{"formula": "the gas-phase dissociative electron attachment e⁻ + WOCl3 → WOCl2⁻ + Cl", "xc": "ωB97M-V//ωB97X-D3(BJ)", "remark": "not checked against measurements", "thermochemical threshold at 0 K [eV]": 1.72}